crystal  symmetry  case  method  remark  result
ZrReSeTe3  #156  -  rVV10  -  min. optical phonon freq. at Γ (imag. as negative) 19.38 1/cm
Y2Ni2Te  #187  under biaxial strain of +2% in the (0001) plane  r2SCAN meta-GGA  -  computed band gap 0.00 eV
BaZnGaSi2  #119  -  DFT-LDA  -  computed band gap 0.00 eV
NaLaVO4  #129  -0.75% uniaxial strain parallel to [001]  r2SCAN meta-GGA  not the ground state  maximum local spin moment 0.766 Bohr magnetons; strain-induced change in total energy 0.194 meV/atom; uniaxial stress σ (positive in tension) -0.647 GPa